DFT results

With DFT-PBEsol, we obtain for MgSiAs2 (R-3m) (ε_biax = +1% in the (0001) plane) a density of states within about 0.2 eV of the Fermi energy of 0.433 states/eV per atom, an average Fermi velocity of 6.233 10⁵ m/s, a strain energy of 1.916 meV/atom and a direction-averaged in-plane stress σip (positive for tension) of 1.560 GPa.
With PBE+D4, we obtain for GaP (P63/mmc) a density of states within about 0.2 eV of the Fermi energy of 0.358 states/eV per atom and a relative energy vs. the sphalerite-type polymorph of 389.1 meV/atom.
Calculations on VNbC2 (P-6m2) (ε_biax = -1% in the (0001) plane) with revPBE yield a density of states within about 0.2 eV of the Fermi energy of 0.572 states/eV per atom, an average Fermi velocity of 3.643 10⁵ m/s, a strain energy of 3.170 meV/atom and a direction-averaged in-plane stress σip (positive for tension) of -4.725 GPa.
Calculations on ScCo3B2 (P6/mmm) with DFT-PBEsol yield a density of states within about 0.2 eV of the Fermi energy of 0.536 states/eV per atom.